First-principles data

RbLiSO4 (P21/c)
functional: r2SCAN
4p-projected electron count per Rb site in the occupied bands: 6.0
centroid of the occupied Rb 4p PDOS (E_VBM = 0): -8.35 eV
3p-projected electron count per S site in the occupied bands: 1.2
centroid of the occupied S 3p PDOS (E_VBM = 0): -5.81 eV
2p-projected electron count per O site in the occupied bands: 5.0
centroid of the occupied O 2p PDOS (E_VBM = 0): -2.48 eV

NiTa₂Si (Amm2)
functional: r2SCAN
average interband dielectric loss factor ε″ over the 800–2500 nm band: 37